Calculated properties

bare Ru(0001), band of the Ru-O stretch of O bonded to C and Ru (2 modes per cell) at the reacting site before the step W(CO)5* → W(CO)4* + CO* (earlier: W(CO)6 dissociates at its bond to CO), 1.0 nm² cell by DFT (PBEsol) (remark: such values missed their lab check in r2SCAN+rVV10) -> intensity-weighted band centre (harmonic) 337 cm⁻¹
(1-102)-oriented α-Al<sub>2</sub>O<sub>3</sub> with a hydroxylated surface (4.1 terminal and 4.1 bridging OH sites/nm²), band of the O-H stretch of hydrogen-bonded OH bonded to three Al (the 3rd highest in wavenumber of 3 such; one mode per cell) at the reacting site after the step O-H* + SiMe3(NMe2) → O-SiMe3* + HNMe2, 1.2 nm² cell by r²SCAN+rVV10 (remark: such values missed their lab check in r2SCAN+rVV10; the product may have lower forms) -> harmonic frequency 2812 cm⁻¹, harmonic band position after H → D exchange 2055 cm⁻¹
low-cristobalite SiO<sub>2</sub>(101) (single-silanol coverage: 4.9 nm⁻²), band of the O-H stretch of OH bonded to Hf (the 3rd highest in wavenumber of 3 such; one mode per cell) at the reacting site before the step Hf-O-H* + TiCl4 → Hf-O-TiCl3* + HCl (earlier: HfCl4 binds at O-H and loses Cl as HCl, then H2O replaces the grafted group's Cl with OH, releasing HCl (three times)), 1.6 nm² cell by rev-vdW-DF2 (remark: such values missed their lab check in r2SCAN+rVV10) -> harmonic frequency 3683 cm⁻¹
cubic yttrium(III) oxide (Ia-3, #206), H<sub>i</sub>–H<sub>i</sub> pair, charge 0, C1 symmetry, local vibrational mode: the highest of 6, mainly a stretch of O-H by PBEsol at r²SCAN's lattice (remark: the structure may be metastable in r2SCAN) -> harmonic vibrational frequency 3189 cm⁻¹
2H-tungsten diselenide, Cl<sub>Se</sub> defect, 2H polytype, at the measured lattice, charge +1, C3v symmetry, local vibrational mode: the only one by RPBE (remark: may lie within the host's longitudinal optical band) -> harmonic vibrational frequency 308 cm⁻¹
Mo(110) (clean), band of the symmetric Mo-C stretch of CH2 bonded to C and three Mo (mixed with the skeletal bend at CH2 bonded to C and three Mo; skeletal bend at Mo bonded to C and 10 Mo; one mode per cell) at the reacting site after the step ZnEt2 → ZnEt* + Et*, 1.1 nm² cell by r²SCAN+rVV10 (remark: such values missed their lab check in r2SCAN+rVV10; the product may have lower forms) -> harmonic frequency 441 cm⁻¹, harmonic band position after H → D exchange 409 cm⁻¹
bare Ir(111), band of the antisymmetric deformation of CH3 bonded to Ga (mixed with the antisymmetric deformation of CH3 bonded to Ir; 4 modes per cell) at the reacting site after the step GaMe3 → GaMe2* + Me*, 1.0 nm² cell by rev-vdW-DF2 (remark: such values missed their lab check in r2SCAN+rVV10; the product may have lower forms) -> intensity-weighted band centre (harmonic) 1378 cm⁻¹
bixbyite In2O3 (Ia-3), Li on In's site, charge 0, C2 symmetry, local vibrational mode: the highest of 3, mainly a stretch of O-O by RPBE at r²SCAN's lattice (remark: its lab check passed, but had no case like this) -> harmonic vibrational frequency (80-site supercell, single k-point) 776 cm⁻¹
OH-terminated 4H-SiC(0001) (one OH per surface Si atom), band of the C-H stretch of CH3 bonded to N (one mode per cell) at the reacting site after the step O-H* + Hf(NMe2)4 → O-Hf(NMe2)3* + HNMe2, 1.0 nm² cell by r²SCAN+rVV10 (remark: an idealized termination; the product may have lower forms) -> harmonic frequency 3149 cm⁻¹, Morse estimate of the anharmonic vibrational wave number 3026 cm⁻¹, harmonic band position after H → D exchange 2323 cm⁻¹
2×1-reconstructed (100) face of germanium with one hydrogen atom chemisorbed on every dimer atom, band of the rock of CH3 bonded to N (mixed with the rock of CH3 bonded to C; the lower in wavenumber of 2 such; 2 modes per cell) at the reacting site after the step Ge-H* + Hf(NEtMe)4 → Ge-NEtMe* + HfH(NEtMe)3, 1.3 nm² cell by DFT (PBEsol) (remark: the product may have lower forms) -> intensity-weighted band centre (harmonic) 1081 cm⁻¹
Ta(110) (clean), band of the C-H stretch of CH bonded to two C and Ru (5 modes per cell) at the reacting site after the step RuCp2 → Ru(C5H5)* + C5H5*, 1.2 nm² cell by DFT (PBEsol) (remark: such values missed their lab check in r2SCAN+rVV10; the product may have lower forms) -> intensity-weighted band centre (harmonic) 3159 cm⁻¹
a-InGaZnO<sub>4</sub> (6.9 OH/nm²), band of the bend of OH bonded to Ga (the higher in wavenumber of 2 such; one mode per cell) at the reacting site after the step O-GaMe2* + H2O → O-GaMe(OH)* + CH4 (earlier: GaMe3 binds at O-H and loses Me as CH4), 1.2 nm² cell by rev-vdW-DF2 (remark: such values missed their lab check in r2SCAN+rVV10; one small patch, and a learned potential made the glass; the product may have lower forms) -> harmonic frequency 919 cm⁻¹